Computed values

trigonal ordered InTe0.25Se0.5S0.25 in P3m1, P3m1 order with 0% unlike pairs by PBE+D3(BJ) -> cell parameter a 4.065 Å, c 16.77 Å, crystal density 5.376 g/cm³, mean nearest-neighbour distance 2.677 Å
tetragonal Li4BiH4 in I4/m by PET-OMat-S (machine-learned potential) (remark: doubtful: it relaxed to a cell whose proportions differ from the given one's by over 8%; without LO-TO splitting) -> maximum zone-center phonon frequency (no LO-TO splitting) 1213 cm⁻¹
tetragonal monostrontium ruthenate in I4/mcm, +0.5% biaxial strain in the (001) plane by MACE-MPA-0 (machine-learned potential) -> strain energy per atom 0.328 meV per atom, direction-averaged in-plane stress σ_ip (positive for tension) 0.845 GPa
Fe3Co10Ni in P3m1 by GGA-PBEsol -> formation energy 0.04 eV/atom
BaSrHf2O6 in Fm-3m by GGA-PBE -> crystal density 7.731 g/cm³, mean nearest-neighbour distance 2.261 Å, cell parameter a 8.351 Å, average Hf-site bond length (6 nearest neighbors) 2.088 Å
B4 zinc monoxide, +2% uniaxial strain along [1-100] by GW (G0W0@PBE) -> calculated lowest direct bandgap 1.991 eV; vs lab value: unstrained ZnO (wurtzite, P63mc): band gap = 3.35 eV (300 K, direct)
monoclinic InNbO2S2 in P2_1, +1.6% biaxial strain in the (001) plane by HSE06@PBE -> calculated lowest direct bandgap 2.933 eV
trigonal Mg3Se2Te in P3m1 by LDA (remark: doubtful: it includes the strain energy of another functional's geometry) -> formation energy -1.08 eV/atom